DFT results

compound & symmetry & method & remark & mixing enthalpy with respect to Cm Y$_{2}$ScInN$_{4}$ and Cm Y$_{2}$ScAlN$_{4}$ [meV atom⁻¹] \\
\hline
triclinic ordered YSc$_{0.5}$Al$_{0.25}$In$_{0.25}$N$_{2}$ & P1 & rev-vdW-DF2 & doubtful: it includes the strain energy of another functional's geometry & 3.278 \\